Compound, Case, Theory, Remark, "top of the proposed energy profile, with the gas-phase reactant as the zero of energy [eV]"
the reaction Ni(acac)2* → Ni(acac)* + acac* on Ni(111), acac: acetylacetonate, RPBE//rev-vdW-DF2, "close to its periodic image, so may depend on the cell's size; no saddle, and the path may rise further", 1.78
reaction Mo(CH2CHCH2)Cp(CO)2* → MoCp(CO)2* + CH2CHCH2* on Mo(110) precovered with 1.7 (Cp) per nm², simulation cell of 1.75 nm² in the surface plane, optB88-vdW//rev-vdW-DF2, "the same calculation in rev-vdW-DF2 missed its lab check on clean surfaces' barriers; no saddle, as the path falls straight to the products", -4.81
*SiH2F2 → *SiHF2 + *H over Ir(111), -, RPBE//rev-vdW-DF2, "it probably has a faster way to split; no saddle, as the path falls straight to the products; a reactant or product has no intact minimum", -0.61
dissociation of adsorbed C2H2 into 2 adsorbed CH on Rh(111) at a C precoverage of 4.0 nm⁻², simulation cell of 1.01 nm² in the surface plane, optB88-vdW//rev-vdW-DF2, "the same calculation in rev-vdW-DF2 missed its lab check on clean surfaces' barriers; the barrier may be far too high, as the top wasn't joined to the reactant; any barrier to entering the layer is left out; no saddle, as the path falls straight to the products", -1.64
the reaction SiH2Cl2* → SiHCl2* + H* on Ru(0001), -, rev-vdW-DF2, "this method missed its lab check; it probably has a faster way to split; no saddle, as the path falls straight to the products; a reactant or product has no intact minimum", -0.47
decomposition of chemisorbed or physisorbed Al(C2H5)2I to surface-bound Al(C2H5)2 and I on Al/Sc-terminated Al3Sc(111), -, rev-vdW-DF2, "this method missed its lab check; no saddle, as the path falls straight to the products", -1.95
the reaction Ni(CO)4* → Ni(CO)3* + CO* on Al/Ni-terminated NiAl(110) precovered with 2.1 C2H5 per nm², 0.94 nm² cell, r²SCAN+rVV10//rev-vdW-DF2, the same calculation in rev-vdW-DF2 missed its lab check on clean surfaces' barriers; no saddle was found on the path, -2.22
dissociation of adsorbed Al(CH3)3 into adsorbed Al(CH3)2 and CH3 on mixed Al/Co-terminated CoAl(110) precovered with 14.3 aluminum atoms per nm², simulation cell of 0.91 nm² in the surface plane, rev-vdW-DF2, "this method missed its lab check on clean surfaces' barriers; no saddle, as the path falls straight to the products; DFT didn't follow the whole path; the top lies below the separated reactants or products", -1.38